orthorhombic NiPtCo$_4$Fe$_4$ (Amm2), at 10 GPa; DFT-PBEsol (remark: doubtful); average DOS within approximately ±0.2 eV of the Fermi level: 1.201 states/eV per atom; DOS spin polarization near E$_F$: -13.25 %
tetragonal Pd$_2$GdSi$_2$ (I4/mmm), -4.5% uniaxial strain along [001], other dimensions held; optPBE-vdW; average DOS within approximately ±0.2 eV of the Fermi level: 0.490 states/eV per atom; DOS spin polarization near E$_F$: -15.09 %; maximum atom-resolved spin moment: 6.776 μB; strain energy per atom: 24.27 meV atom⁻¹; applied uniaxial stress (σ > 0 for tension): -10.13 GPa